Calculated properties

Q: What does HSE06 give for a B interstitial in monoclinic hafnium dioxide (charge -2, spin 1/2, about C1 symmetry, nucleus: O with 1 B at 1.48 Å and 3 Hf at 2.08 to 2.24 Å, 1.48 Å from the atom with the most spin) (remark: this charge is never the stable one)?
A: The ¹⁷O isotropic hyperfine coupling constant is -11.2 MHz, the oxygen-17 anisotropic hyperfine constant b, defined by A∥ = a + 2b is -13.6 MHz, the ¹⁷O NQCC is -1.83 MHz, the η_Q is 0.22, the ∫(ρ↑ − ρ↓) dV over the atom's Voronoi cell is 0.085 electrons and the PAW-sphere s spin population of the atom is 0.002 electrons.